Calculated properties

WTaZrSi$_{6}$ (space group P2), uniaxially strained by -0.75% along [010] by DFT (PBEsol) => cell volume per atom 14.5 Å³/atom
PbFCl-type calcium hydride bromide, biaxially strained by +1% in the (001) plane by PBE+D3(BJ) => cell length a 3.863 angstrom, c-axis lattice parameter 7.616 angstrom, D$_{calc}$ 3.536 g cm⁻³, mean NN distance 2.543 angstrom, shortest bond length from Ca to its first coordination sphere 2.306 angstrom, distance from calcium to the furthest atom in its first coordination sphere 2.306 angstrom [measured: unstrained CaHBr (PbClF type, P4/nmm): density = 3.38 g/cm³ (298 K); unstrained CaHBr (PbFCl type, P4/nmm): a = 3.85, c = 7.859 Å]